Formula	Symmetry	Case	Method	Remark	Result
m-ZrO$_{2}$($\bar{1}$11) hydroxylated with 4.5 bridging OH nm⁻²	-	reaction O-H* + HfCl4 → O-HfCl3* + HCl at a full inhibitor layer of aniline (bound by aniline + OH* → C6H6N* + H2O; 2.3 per nm²), less one molecule per cell,, 1.33 nm² cell	ωB97M-V//r2SCAN+rVV10	not checked against measurements; the separated products may be too high	ΔE$_{r}$ for non-interacting reactants going to non-interacting products -2.11 eV
H-covered Ru(0001) (θ = 1 ML, fcc sites)	-	surface Ru atom (bonded to 2 H and 9 Ru, and to F of the adsorbate; level with the adsorbate-free surface's top heavy atom) beside reacted ClF3 (split into ClF2 (on Ru) and F (on Ru)), coverage 0.99 per nm²	r2SCAN on r2SCAN+rVV10 geometries	other products may be lower	ground-state q$_{Bader}$(Ru) 0.35 e; Bader charge on core-ionised Ru, counting the hole's positive charge 0.02 e
gas-phase reaction Ru(PF3)5 → Ru(PF3)4 + PF3	-	-	PBE0-D3(BJ)	the same calculation in ωB97M-V missed its lab check	Δ$_{r}$H(298 K) 185.3 kJ mol⁻¹; reaction entropy at 298 K and 1 bar 185 J/(mol K)
the first intermediate in the aqueous oxidation of the Ge-Si bond of Ge(SiH3)(OH)2-SiH3 (a cluster model of SiGe) by HO2⁻	-	no further explicit waters, etchant at 1 mol/L, multistep oxidation; at this point: with the bond whole	ωB97M-V/SMD//B3LYP-D4	-	Ge(central)–Si(leaving) Wiberg index 0.58; IAO net charge q(Ge) of the central atom 0.62 e; leaving-silicon IAO charge 0.76 e
Li_i in amorphous La$_{2}$O$_{3}$	-	charge +1, Fermi level at mid-gap, mean over cells' lowest sites	HSE06 on r2SCAN geometries	not checked against measurements; a learned potential made the glass; the glass settled further in some cells	formation energy with μ_Li set to the energy of an isolated Li atom -3.57 eV
N2 adsorbed on bare monoclinic HfO2(-111)	-	coverage 0.76 per nm², intact	r2SCAN+rVV10	-	adsorption energy (negative if bound) -0.40 eV
beta-gallium oxide	C2/m, #12	Ga vacancy paired with a Si-on-Ga substitution, charge -1, spin 1/2, on the Ga site with 4 O at a mean 1.84 Å and the Ga site with 4 O at a mean 1.84 Å, about Cs symmetry, nucleus: O with 4 Ga at 1.87 to 2.12 Å, 2.56 Å from the atom with the most spin, mean of 2 alike	HSE	this charge is never the stable one	p-projected spin magnetization within the atom's PAW sphere 0.036 electrons
Cu$_{2}$O(100) slab with 5.6 bridge-bonded OH per nm² (native Cu oxide model)	-	reaction C4H12NOSi* + H* → C4H13NOSi at a full inhibitor layer of bis(dimethylamino)dimethylsilane (bound by SiMe2(NMe2)2 + H* → SiC4H12N* + C2H7N; 1.4 per nm²), 1.43 nm² cell	rev-vdW-DF2//r2SCAN+rVV10	r2SCAN+rVV10 missed its lab check on layers' densities and losses; its electronic state is in doubt	overall reaction energy to the desorbed, non-interacting products 3.21 eV; energy required to desorb the gaseous product 1.36 eV
a shorted capacitor of wurtzite AlN (0001) between VN(110) electrodes	-	8 cation planes thick, rock-salt VN strained to fit the film, abrupt single-domain model	spin-polarized r2SCAN+rVV10 on geometries relaxed without spin	the same calculation in HSE06 missed its lab check; the electrode is strained by up to 7.3%; an electrode reconstructed	n-type Schottky barrier with polarisation pointing away from the interface 3.00 eV; Φ$_{n}$ (P pointing toward the interface) 2.52 eV; hole Schottky barrier height with polarization pointing away from the interface 1.91 eV; hole injection barrier at the electrode to which the polarization points 2.39 eV
gas-phase dissociative ionization e⁻ + HfCp(OMe)3 → HfCp(OMe)2 + OCH3⁺ (rearranged) + 2 e⁻	-	-	ωB97M-V//ωB97X-D3(BJ)	not checked against measurements	thermodynamic threshold energy at 0 K 12.03 eV
β-Si3N4(0001) with 6.0 NH2 and 6.0 NH per nm²	-	reaction N-SiHCl2* + NH3 → N-SiHCl(NH2)* + HCl (co-reactant's ligand exchange; following N-H* + SiHCl3 → N-SiHCl2* + HCl; the grafted Si is bonded to one NH of the surface), 1.50 nm² cell	ωB97M-V//r2SCAN+rVV10	r2SCAN+rVV10 missed its lab check on barriers	energy barrier measured from the adsorbed state 0.54 eV; saddle-point energy relative to the separated reactants 0.17 eV; overall kinetic barrier for reaction and desorption (largest cumulative climb between any state and a later one) 0.82 eV
bare Cu(111)	-	reaction HfCp(NMe2)3 → Hf(C5H5)(NMe2)2* + NMe2* (HfCp(NMe2)3 = (cyclopentadienyl)tris(dimethylamido)hafnium) at a full inhibitor layer of ethanol (bound by EtOH → C2H5O* + ½ H2; 4.7 per nm²), 1.48 nm² cell	optB88-vdW//r2SCAN+rVV10	not checked against measurements; a surface atom is drawn up, over an unknown barrier; an unconfirmed saddle; includes a rearrangement of the surface; the inhibitors move aside, over an unknown barrier	E$_{TS}$ − E(separated reactants) 0.34 eV; reaction barrier from the adsorbed state 1.12 eV; E$_{TS}$(inhibited) − E$_{TS}$(uninhibited), each at its best site 0.73 eV